First-principles data

r²SCAN+rVV10 run on tetragonal Ag₄ZrSe₄ (I4̄2m) finished: mean Bader basin volume (Ag) = 23.4 Å³, mean Bader basin volume (Zr) = 14.8 Å³, mean Bader basin volume (Se) = 30.4 Å³
r2SCAN run on rhombohedral HfTi₄Nb₂ (R3̄m) finished: mean Bader charge (Hf) = -0.27 e, mean Bader charge (Ti) = 0.49 e, mean Bader charge (Nb) = -0.85 e
r2SCAN run on monoclinic K₂NbF₇ (P2₁/c) finished: elastic constant (C44) = 14.8 GPa, elastic constant (C55) = 17.1 GPa, elastic constant (C66) = 16.4 GPa, elastic constant (C15) = -2.1 GPa, elastic constant (C25) = -0.9 GPa, elastic constant (C35) = 1.5 GPa
r2SCAN run on cubic Be₄TeO₇ (F4̄3m) finished: mean electron mass = 0.35 m_e
r2SCAN run on orthorhombic Sc₆CrRh₅ (Immm) finished: plasma frequency = 3.09 eV, rms Fermi velocity = 4.82 ×10⁵ m/s, resistivity times mean free path = 27.0 ×10⁻¹⁶ Ω m², lowest plasma frequency = 2.87 eV, highest plasma frequency = 3.40 eV, resistivity times mean free path along best axis = 21.6 ×10⁻¹⁶ Ω m²
r2SCAN run on CdRh2S4 (Fd-3m) finished: mean Bader charge (Cd) = 0.90 e, mean Bader charge (Rh) = 0.64 e, mean Bader charge (S) = -0.54 e
r2SCAN run on tetragonal Y₂Ag₂Sn (P4/mbm) finished: volume = 23.8 Å³/atom
r²SCAN+rVV10 run on In2Zr3Te6 (C2/m) finished: band centre from the Fermi level (filled shells, Te 5s) = -11.92 eV, electrons per atom (filled shells, Te 5p) = 4.4, band centre from the Fermi level (filled shells, Te 5p) = -3.52 eV